First-principles data

Compound; Space group; Case; Theory; Remark; Magnetization M [Bohr magnetons per atom]
BaSrTiRuO6; #216; -; r²SCAN; doubtful: two programs disagree under PBEsol; 0.2
ZrTaCo3Ni; #160; -; r²SCAN; -; 0.6
Fe3Co2Pd; P4/mmm; (110) surface, 3.8 Å film; r²SCAN; -; 2.2
KAgReBr6; #149; -; r²SCANh; -; 0.3
Co3In2O8; #12; (110) facet, slab thickness = 4.9 Å; PBEsol; -; 0.4
CoNi2; #141; (001) facet, slab thickness = 15.5 Å; PBEsol; -; 1.0
RhCoNiAl3; #99; (110) facet, slab thickness = 6.2 Å; BEEF-vdW; -; 0.0
Co2NiAl; #119; (100) facet, slab thickness = 9.1 Å; PBEsol; -; 0.7
MoO2; #225; (110) facet, slab thickness = 8.7 Å; HISS; -; 0.7
Fe3Co2Ni3; #99; (110) facet, slab thickness = 5.2 Å; PBEsol; -; 1.7
MnIr2Al3; #123; (101) facet, slab thickness = 11.2 Å; HSE12; -; 0.6
VSn4Se10; #12; two-dimensional crystal, 2-layer; HSE03; doubtful: the cells may differ in a second way, such as a distortion that only some of them made, so their differences needn't come from the stated change; 0.1